First-principles data

near-interfacial V_O defect with one H atom added, a-HfO2 on a-SiO2, 1.5 Å into the amorphous SiO2 from interface 1 by TASK (remark: one site in one model; shallow levels aren't counted; the passivant doesn't stay bonded at the defect; the defect moves or rebonds away from this site; includes a wider rearrangement of the stack; its depth differs with its charge) → stable charge state at the VBM of amorphous HfO2 3 e, defect charge state with the Fermi level at the conduction band edge of amorphous HfO2 -1 e
oxygen vacancy near the a-HfO2/a-Al2O3 interface, 1.9 Å into the amorphous HfO2 from interface 1, at a site bonded to 3 Hf by HISS (remark: one site in one model; shallow levels aren't counted; the defect moves or rebonds away from this site; a lower structure may be missing) → stable charge state at the VBM of amorphous HfO2 2 e, defect charge state with the Fermi level at the conduction band edge of amorphous HfO2 -2 e